First-principles data

orthorhombic TiSi2 (titanium disilicide) [Cmcm], Co diffusion by exchange with a vacancy, replacing silicon, paired with a silicon vacancy, with a < c < b; RPBE on r²SCAN geometries (remark: not checked against measurements); solute–vacancy binding energy (positive = attractive): -0.17 eV
cubic AuAl2 (purple plague) [Fm-3m], In diffusion by exchange with a vacancy, Al-site substitutional–vacancy pair, vacancy also on the Al site; RPBE on r²SCAN geometries (remark: not checked against measurements); solute–vacancy binding energy (positive = attractive): 0.18 eV
trigonal Ta2N (ditantalum nitride) [P-31m], Cd diffusion by exchange with a vacancy, Ta-site substitutional–vacancy pair, vacancy also on the Ta site; r²SCAN (remark: not checked against measurements); solute–vacancy binding energy (positive = attractive): 0.44 eV
cubic CoSi2 (cobalt disilicide) [Fm-3m], Cd diffusion by exchange with a vacancy, Si-site substitutional–vacancy pair, vacancy also on the Si site; optB86b-vdW on r²SCAN geometries (remark: not checked against measurements; a structure wasn't relaxed in its final electronic state; the host rearranges differently round the pair and the lone vacancy); solute–vacancy binding energy (positive = attractive): 0.79 eV
cubic HfN (hafnium nitride) [Fm-3m], Pd diffusion by exchange with a vacancy, N-site substitutional–vacancy pair, vacancy also on the N site; optB86b-vdW on r²SCAN geometries (remark: not checked against measurements); solute–vacancy binding energy (positive = attractive): 0.04 eV
cubic Al1 Sc1 [Pm-3m], Os diffusion by exchange with a vacancy, starting from Os_Sc + V_Sc, lowest-energy pair with Os moved to the Al site; r²SCAN (remark: not checked against measurements; the host rearranges differently round the pair and the lone vacancy); solute–vacancy binding energy (positive = attractive): 0.70 eV
hexagonal TaN (tantalum nitride) [P-6m2], Pd diffusion by exchange with a vacancy, N-site substitutional–vacancy pair, vacancy also on the N site; PBEsol on r²SCAN geometries (remark: not checked against measurements; the host rearranges differently round the pair and the lone vacancy); solute–vacancy binding energy (positive = attractive): 0.86 eV
TiB2 [P6/mmm], V migration by the vacancy mechanism, on Ti's site, paired with a vacancy of Ti; RPBE on r²SCAN geometries (remark: not checked against measurements; may not be converged with the cell's size); solute–vacancy binding energy (positive = attractive): 0.24 eV
trigonal V2N (divanadium nitride) [P-31m], Sb diffusion by exchange with a vacancy, replacing vanadium, with a vanadium-site vacancy as its partner; r²SCAN (remark: not checked against measurements; the host rearranges differently round the pair and the lone vacancy); solute–vacancy binding energy (positive = attractive): 2.25 eV
hexagonal MoP (molybdenum phosphide) [P-6m2], Mg diffusion by exchange with a vacancy, Mo-site substitutional–vacancy pair, vacancy also on the Mo site; r²SCAN (remark: not checked against measurements; a structure wasn't relaxed in its final electronic state); solute–vacancy binding energy (positive = attractive): 0.20 eV
cubic TiN (titanium nitride) [Fm-3m], Hf diffusion by exchange with a vacancy, Ti-site substitutional–vacancy pair, vacancy also on the Ti site; RPBE on r²SCAN geometries (remark: not checked against measurements); solute–vacancy binding energy (positive = attractive): 0.15 eV
Ta2AlC [P63/mmc], Ge migration by the vacancy mechanism, on Al's site, paired with a vacancy of Al; optB86b-vdW on r²SCAN geometries (remark: not checked against measurements); solute–vacancy binding energy (positive = attractive): 0.22 eV
tetragonal Al3 Ru2 [I4/mmm], Re diffusion by exchange with a vacancy, Al-site substitutional–vacancy pair, vacancy also on the Al site; PBEsol on r²SCAN geometries (remark: not checked against measurements); solute–vacancy binding energy (positive = attractive): 0.40 eV
orthorhombic RhSi (rhodium silicide) [Pnma], Ta diffusion by exchange with a vacancy, at a Rh lattice site with a paired Rh vacancy, cell axes ordered b < a < c; r²SCAN (remark: not checked against measurements; may not be converged with the cell's size); solute–vacancy binding energy (positive = attractive): 0.31 eV
cubic HfC (hafnium carbide) [Fm-3m], Ir diffusion by exchange with a vacancy, Hf-site substitutional–vacancy pair, vacancy also on the Hf site; optB86b-vdW on r²SCAN geometries (remark: not checked against measurements); solute–vacancy binding energy (positive = attractive): 1.34 eV
cubic ZrN (zirconium nitride) [Fm-3m], Cd diffusion by exchange with a vacancy, N-site substitutional–vacancy pair, vacancy also on the N site; r²SCAN (remark: not checked against measurements); solute–vacancy binding energy (positive = attractive): 0.17 eV
hexagonal HfB2 (hafnium diboride) [P6/mmm], Ti diffusion by exchange with a vacancy, Hf-site substitutional–vacancy pair, vacancy also on the Hf site; RPBE on r²SCAN geometries (remark: not checked against measurements; may not be converged with the cell's size); solute–vacancy binding energy (positive = attractive): 0.00 eV
trigonal W2C (ditungsten carbide) [P-31m], Bi diffusion by exchange with a vacancy, W-site substitutional–vacancy pair, vacancy also on the W site; RPBE on r²SCAN geometries (remark: not checked against measurements; the host rearranges differently round the pair and the lone vacancy); solute–vacancy binding energy (positive = attractive): 2.16 eV
VN [P-6m2], La migration by the vacancy mechanism, on V's site, paired with a vacancy of V; r²SCAN (remark: not checked against measurements; a structure wasn't relaxed in its final electronic state); solute–vacancy binding energy (positive = attractive): 2.38 eV
NbSi2 [P6222], Fe migration by the vacancy mechanism, on Nb's site, paired with a vacancy of Nb; optB86b-vdW on r²SCAN geometries (remark: not checked against measurements); solute–vacancy binding energy (positive = attractive): 0.30 eV
tetragonal N3 Nb4 [I4/mmm], vanadium diffusion by exchange with a vacancy, Nb-site substitutional–vacancy pair, vacancy also on the Nb site; r²SCAN (remark: not checked against measurements); solute–vacancy binding energy (positive = attractive): 0.05 eV
hexagonal WC (tungsten carbide) [P-6m2], Ti diffusion by exchange with a vacancy, W-site substitutional–vacancy pair, vacancy also on the W site; RPBE on r²SCAN geometries (remark: not checked against measurements; may not be converged with the cell's size); solute–vacancy binding energy (positive = attractive): 0.41 eV
cubic RuSi (ruthenium monosilicide) [Pm-3m], Na diffusion by exchange with a vacancy, Si-site substitutional–vacancy pair, vacancy also on the Si site; r²SCAN (remark: not checked against measurements; may not be converged with the cell's size); solute–vacancy binding energy (positive = attractive): -0.44 eV
hexagonal Al1 N1 Ti2 [P6_3/mmc], Ca diffusion by exchange with a vacancy, Al-site substitutional–vacancy pair, vacancy also on the Al site; optB86b-vdW on r²SCAN geometries (remark: not checked against measurements); solute–vacancy binding energy (positive = attractive): 0.17 eV